r2SCAN+rVV10 gives Y3InS (space group #63) an elastic constant C44 of 35.7 GPa, an elastic constant C55 of 44.8 GPa and an elastic constant C66 of 65.5 GPa.

DFT (r2SCAN) gives Y3Ir2Zn9 (space group #71) an elastic constant C11 of 171 GPa, an elastic constant C12 of 51.9 GPa, an elastic constant C13 of 94.4 GPa, an elastic constant C22 of 138 GPa, an elastic constant C23 of 89.3 GPa and an elastic constant C33 of 145 GPa.

r2SCAN+rVV10 predicts that CdI2-type silicon(IV) sulfide has an elastic constant C11 of 214 GPa, an elastic constant C12 of 46.3 GPa, an elastic constant C13 of 6.9 GPa, an elastic constant C33 of 32.4 GPa, an elastic constant C44 of 9.4 GPa and an elastic constant C14 of 0.2 GPa.

DFT (r2SCAN) predicts that AgGaAl2 (space group R-3m) has an elastic constant C11 of 114 GPa, an elastic constant C12 of 54.2 GPa, an elastic constant C13 of 86.8 GPa, an elastic constant C33 of 135 GPa, an elastic constant C44 of 54.0 GPa and an elastic constant C14 of -10.1 GPa.